Simulation summary

According to PBEsol, sulfur-site carbon (site 1 of 3) in germanium(IV) sulfide [Fdd2, orthorhombic] (1 in 24) has a substitution energy of 5.03 eV.

At the HSE06 level, iridium-site copper in intermetallic Sr2Ca6Ir [Fm-3m, cubic] (1 in 4) (remark: doubtful) shows a substitution energy of 1.17 eV.

At the MACE-MPA-0 (machine-learned potential) level, Mo substituting for Ta in TaRhCo4 [F-43m] (1 in 4) shows a substitution energy of 1.15 eV.

According to r2SCAN, cadmium-site strontium in sphalerite-type cadmium(II) telluride (1 in 16) has a substitution energy of -1.91 eV.

At the PET-OMat-S (machine-learned potential) level, barium-site potassium (site 1 of 2) in Ba3ScRu2O9 (barium scandium ruthenium oxide) [P-3m1, trigonal] (1 in 6) shows a substitution energy of 2.91 eV.

According to MS1, Ir substituting for Co in Co2NiAgAl4 [C2/m] (1 in 8) (remark: doubtful: it includes the strain energy of another functional's geometry) has a substitution energy of -0.79 eV.

According to r2SCAN, zinc-site nickel in intermetallic CaZn2Ga3 [P6/mmm, hexagonal] (1 in 12) has a substitution energy of -0.79 eV.

According to PBEsol, gallium-site zinc (site 2 of 8) in ordered GaP0.625As0.375 [P3m1, trigonal] (1 in 24) has a substitution energy of 0.77 eV.